Simulation summary

According to LAK on r2SCAN geometries, an O atom (bonded to 2 In and 2 Ga; 2.35 Å from the defect) at interstitial H (charge +1; as a hydroxyl; nearest metals Ga at 2.4 Å, Zn at 2.4 Å, Zn at 2.5 Å, Zn at 2.8 Å and Ga at 2.9 Å) in InGaZnO₄ with an amorphous structure (remark: such values missed their lab check; a learned potential made the glass) has a ¹⁷O C_Q of 2.63 MHz.